Calculated properties

| compound | space group | system | theory | a [Å] | unit cell dimension b [Å] | cell parameter along the c axis [Å] | average of the 11 shortest interatomic distances from the doping site [Å] | volume change per atom [%] |
|---|---|---|---|---|---|---|---|---|
| Zr3Ga5 | Cmcm | Al substituting for Ga (site 1 of 3), 1 in 20 | r²SCAN | 8.856 | 7.104 | 9.028 | 2.844 | 0.068 |